First-principles data

C on O's site next to Mg on Hf's site in monoclinic HfO2 [P21/c] (charge 0, at a 3-fold site of O, C1 symmetry, local vibrational mode: the only one, mainly a stretch of O-C) was studied in PBEsol at r2SCAN's lattice (remark: its lab check passed, but had no case like this), where its ω_harm equals 1245 1/cm.
Within RPBE//rev-vdW-DF2, an adlayer of SiF on Ni/Si-terminated NiSi(010) (axes b < a < c) (1.16 nm² cell) (remark: not checked against measurements; lies above a mixture of thinner and denser layers in rev-vdW-DF2) is found to have an E_f/adsorbate (mean) at 3.5 per nm², gas references HF, SiH4 and H2 of -1.69 eV.
Within DFT-r2SCAN, a Ga atom (neighbours O at 1.81, 1.85, 1.93, 1.95 and 2.09 Å; nearest metal In at 3.02 Å) in non-crystalline In–Ga–Zn oxide with [In]:[Ga]:[Zn] = 5:1:6 (defect-free, melt-quenched sample 4) (remark: not checked against measurements; a learned potential made the glass) is found to have a Ga 1s binding energy shift in the initial-state approximation, relative to the Ga mean in the pristine film of -0.20 eV.
a freestanding (011)-oriented ZrO2 thin film 4 cation layers thick, cut from the ferroelectric orthorhombic Pca2_1 phase (polar axis ∥ c, 1×2 cell (76 Å²), 1 O²⁻ per cell adsorbed on the (+) face and as many removed from the (−) face, signs from as-cut P) was studied in r2SCAN+rVV10 (remark: not checked against measurements; the film left that phase as it relaxed, and what it became depends on the search), where its bond length averaged over cation layer 1 counting inward from the face toward which the polarization points equals 2.096 angstrom, its bond length averaged over cation layer 2 counting inward from the face toward which the polarization points equals 2.129 angstrom, its bond length averaged over cation layer 3 counting inward from the face toward which the polarization points equals 2.123 angstrom and its bond length averaged over cation layer 4 counting inward from the face toward which the polarization points equals 2.070 angstrom.